First-principles data

Compound  Symmetry  System  Theory  Remark  EA [eV]
Ag2InGaTe4  I-42m  (100) surface, 15.7 Å film  HSE  -  3.85
LaCrSe3(010) surface  Pnma, no. 62  3.9 Å film  r²SCAN  -  5.09
Rb2AgNbS4  Fddd  (010) surface, 16.9 Å film  HISS+SOC  -  2.91
PbSnO3  C2/m  (100) surface, 12.5 Å film  GGA-PBEsol  -  4.40
ScBiO3(001) surface  P21/c, no. 14  15.0 Å film  HSE  -  2.00
BaZnCl4(001) surface  Pbcn, no. 60  10.2 Å film  HSE12  -  2.40
Pb3S2Se(100) surface  Immm, no. 71  8.4 Å film  GGA-PBEsol  -  3.46
K2Li2HfSe4(010) surface  C2/m, no. 12  4.0 Å film  GGA-PBEsol  -  2.20
Cd2SnBr6  C2/m  sheet, 1 layer  r²SCAN+D3(BJ)  -  3.43
Mg2GeO4(001) surface  Fddd, no. 70  13.5 Å film  r²SCAN  -  3.38
Cs4RuO4(001) surface  I4/m, no. 87  11.8 Å film  HSE  not the ground state  0.93
InGa2Te3  -  sheet  HSE  -  3.24
ZnGaNO(010) surface  Pmc21, no. 26  16.7 Å film  LDA  -  5.04
ordered SnTe0.25S1.75  -  neutral tin vacancy (next to 6 S) in a sheet, 36-atom cell  HISS+SOC  doubtful  5.33
CaTiF6(110) surface  Fm-3m, no. 225  11.6 Å film  GGA-PBEsol  -  4.87
ordered In0.5Ga0.5N(010) surface  Pmc21, no. 26  11.6 Å film  LDA  -  4.46
Rb2NaRhBr6  -  (10-10) surface slab, about 13 Å thick (on the ordered crystal's own axes), with K for the outermost Rb  HSE  -  3.41
NaCuBrI(11-20) surface  P3m1, no. 156  8.7 Å film  GGA-PBEsol  -  2.64
ZrSnTe4(110) surface  Imma, no. 74  11.2 Å film  HSEsol  doubtful: this k-mesh is coarse for a metal  5.29
Bi2Ti2O7(110) surface  C2/m, no. 12  16.7 Å film  r²SCAN  -  3.44
Fr2AgAuCl6  I4/mmm  (100) surface, 10.9 Å film  GGA-PBEsol  -  5.19
SiP  R3m, no. 160  2D sheet, 2 layers  r²SCAN+D3(BJ)  -  4.55
RbAuC2  P4/mmm  (110) surface, 9.5 Å film  HSE12+SOC  -  2.30
Sr2In2O5  -  (100) surface slab, about 14 Å thick (on the ordered crystal's own axes)  rev-vdW-DF2  -  2.96
Li2BaAs2  I4/mmm  (100) surface, 13.5 Å film  GGA-PBEsol  -  2.83
PbSn2SSe2(110) surface  I4/mmm, no. 139  14.8 Å film  r²SCAN  -  3.64
K2SnBr4(100) surface  C2/m, no. 12  12.4 Å film  mBEEF  -  3.52
BaSrPBr(11-20) surface  R3m, no. 160  9.0 Å film  GGA-PBEsol  -  2.04
CrCdO6I  P312  (11-20) surface, 10.2 Å film  r²SCAN  not the ground state  5.15
InAlSe3  R3m, no. 160  2D sheet, 1 layer  rVV10  doubtful  5.42
Mg2ZnN2  C2/m  (100) surface, 9.3 Å film  BEEF-vdW  -  3.75
antifluorite Li2S(110) surface  -  16.1 Å film  HSE06@PBE  -  1.65